DFT results

partially F-exchanged Cl–Si(100)-(2×1), one Cl per dimer atom before 6.8 exchanges of Cl for F per nm², one impact of a neutral 25 eV Ar atom, incident along the normal, on a line that passes 1.31 Å from Si 2.5 Å below the top and 0.63 Å from Si 3.8 Å below the top, slab at 0 K by DFT-r2SCAN (remark: not checked against measurements; not converged with the k-mesh; one trajectory, not a mean) -> ΔE_lasting = E(relaxed slab with Ar) + E(whatever left it, at rest) − E(untouched slab) − E(free Ar) 7.90 eV